V3CrGa2N2 (space group P3m1) by r2SCAN => electrons per atom (filled shells, Ga 4p) 2.3, band centre from the Fermi level (filled shells, Ga 4p) -3.78 eV, electrons per atom (filled shells, N 2p) 4.1, band centre from the Fermi level (filled shells, N 2p) -6.17 eV
Ta2Zn3Ge (space group P63/mmc) by r2SCAN => electrons per atom (filled shells, Ge 4p) 3.5, band centre from the Fermi level (filled shells, Ge 4p) -4.62 eV
Au5Ga (space group Cmmm) by r2SCAN => electrons per atom (filled shells, Au 5d) 9.7, band centre from the Fermi level (filled shells, Au 5d) -4.62 eV, electrons per atom (filled shells, Ga 4s) 1.5, band centre from the Fermi level (filled shells, Ga 4s) -6.48 eV, electrons per atom (filled shells, Ga 4p) 2.4, band centre from the Fermi level (filled shells, Ga 4p) -4.52 eV
BiSc5Se4 (space group Immm) by r2SCAN => electrons per atom (filled shells, Se 4p) 4.8, band centre from the Fermi level (filled shells, Se 4p) -5.23 eV
GdOI (space group P4/nmm) by r²SCAN+rVV10 => electrons per atom (filled shells, I 5p) 5.3, band centre from the valence band top (filled shells, I 5p) -1.40 eV
ZrRh (space group Cmcm) by r2SCAN => electrons per atom (filled shells, Zr 4d) 2.9, band centre from the Fermi level (filled shells, Zr 4d) -2.83 eV, electrons per atom (filled shells, Rh 4d) 8.3, band centre from the Fermi level (filled shells, Rh 4d) -3.16 eV
1:2 ordered perovskite Ba3NiNb2O9 by r²SCAN+U => electrons per atom (filled shells, O 2p) 5.1, band centre from the valence band top (filled shells, O 2p) -1.95 eV
AgPdV2S4 (space group P-3m1) by r2SCAN => electrons per atom (filled shells, S 3p) 4.5, band centre from the Fermi level (filled shells, S 3p) -4.22 eV
C12H12CoN10O2 (space group Aea2) by r²SCAN+rVV10 => electrons per atom (filled shells, Co 3d) 7.2, band centre from the valence band top (filled shells, Co 3d) -1.75 eV, electrons per atom (filled shells, C 2p) 2.5, band centre from the valence band top (filled shells, C 2p) -5.57 eV, electrons per atom (filled shells, O 2p) 5.1, band centre from the valence band top (filled shells, O 2p) -5.72 eV
CsRbNpS3 (space group C2/c) by r²SCAN+rVV10 => electrons per atom (filled shells, Cs 5p) 6.0, band centre from the valence band top (filled shells, Cs 5p) -8.32 eV, electrons per atom (filled shells, Rb 4p) 6.0, band centre from the valence band top (filled shells, Rb 4p) -10.47 eV, electrons per atom (filled shells, Np 6d) 2.4, electrons per atom (filled shells, Np 5f) 3.9
Co2Ir (space group Cmcm) by r2SCAN => electrons per atom (filled shells, Co 3d) 7.7, band centre from the Fermi level (filled shells, Co 3d) -2.65 eV, electrons per atom (filled shells, Ir 5d) 8.1, band centre from the Fermi level (filled shells, Ir 5d) -3.45 eV
Pd4Cu5 (space group I4/mmm) by r2SCAN => electrons per atom (filled shells, Pd 4d) 9.5, band centre from the Fermi level (filled shells, Pd 4d) -2.68 eV, electrons per atom (filled shells, Cu 3d) 9.8, band centre from the Fermi level (filled shells, Cu 3d) -2.39 eV
HfIr2Zn (space group Fm-3m) by r2SCAN => electrons per atom (filled shells, Hf 5d) 3.1, band centre from the Fermi level (filled shells, Hf 5d) -3.86 eV, electrons per atom (filled shells, Ir 5d) 8.1, band centre from the Fermi level (filled shells, Ir 5d) -3.41 eV, electrons per atom (filled shells, Zn 3d) 10, band centre from the Fermi level (filled shells, Zn 3d) -7.55 eV
LuPu2O4 (space group Fd-3m) by r²SCAN+U => electrons per atom (filled shells, Lu 5d) 1.3, band centre from the Fermi level (filled shells, Lu 5d) -5.48 eV, electrons per atom (filled shells, Lu 4f) 14, band centre from the Fermi level (filled shells, Lu 4f) -5.10 eV, electrons per atom (filled shells, Pu 6d) 1.2, band centre from the Fermi level (filled shells, Pu 6d) -5.10 eV
Ag2GeF8 (space group C2/m) by r²SCAN+rVV10 => electrons per atom (filled shells, Ag 4d) 9.3, band centre from the valence band top (filled shells, Ag 4d) -2.26 eV, electrons per atom (filled shells, Ge 4s) 0.5, band centre from the valence band top (filled shells, Ge 4s) -8.34 eV, electrons per atom (filled shells, Ge 4p) 0.7, band centre from the valence band top (filled shells, Ge 4p) -5.42 eV
C17H16Br2N2O2Zn (space group P-1) by r²SCAN+rVV10 => electrons per atom (filled shells, C 2p) 2.7, band centre from the valence band top (filled shells, C 2p) -5.46 eV, electrons per atom (filled shells, O 2p) 4.9, band centre from the valence band top (filled shells, O 2p) -3.86 eV, electrons per atom (filled shells, Br 4p) 5.0, band centre from the valence band top (filled shells, Br 4p) -2.97 eV